InGa2As3 (Imm2), (100) face, 8.1 Å thin film by LDA -> computed electronic band gap 0.94 eV
ordered RuGe0.5Si0.5 (P21), (100) face, 14.4 Å thin film by PBE -> surface energy 1.76 J/m²
SnSi3 (Pmma), (100) surface, 6.0 Å film, hydrogen-capped by LDA -> CBM depth below vacuum 3.67 eV
CoNi2Si6 (P-3m1), (11-20) surface, 7.6 Å film by PBE -> mean distance to the closest neighbouring atom 2.323 Å, film thickness measured between the outermost atomic centers 5.828 Å, shortest interatomic contact 2.290 Å
ordered Hf0.5Ti0.5N (P2/m) by r2SCAN -> average DOS within approximately ±0.4 eV of the Fermi level 0.397 states/eV per atom
ScAlO3 (scandium aluminate) (R3c) by PW91 -> computed min. direct gap 4.867 eV
Ta2W (Fmmm), (100) face, 9.7 Å thin film by LDA -> average DOS within approximately ±0.2 eV of the Fermi level 1.243 states/eV per atom
GeSi2N4 (P21/m), (010) surface, 7.4 Å film by revPBE+D3 -> computed electronic band gap 1.00 eV
Pd (palladium), (10-10) thin film, film thickness ~9 Å by PBEsol -> average DOS within approximately ±0.2 eV of the Fermi level 1.674 states/eV per atom
HfSiC2 (P3m1), (11-20) surface, 5.0 Å film by PBEsol (remark: doubtful: it includes the strain energy of another functional's geometry) -> surface energy 1.92 J/m²
In4NP3 (R3m), (11-20) surface, 4.1 Å film by r2SCAN -> IP 5.67 eV
MoSiC2 (P-4m2), In substituting for Mo, 1 in 8 by PBEsol -> average DOS within approximately ±0.4 eV of the Fermi level 0.574 states/eV per atom
B2 NiMn (Pm-3m), (110) surface, 10.1 Å film by PBE -> magnetization M 2.17 μB per atom
TaWN2 (P-6m2), (11-20) surface, 4.3 Å film by PBEsol -> computed electronic band gap 0.00 eV
Mn2CoNiP2 (P21/m), (010) surface, 5.1 Å film by revPBE (remark: doubtful: it includes the strain energy of another functional's geometry) -> surface energy 1.81 J/m²
TaVO5 (P21/m), (010) face, 5.6 Å thin film by r2SCANh -> computed min. direct gap 3.446 eV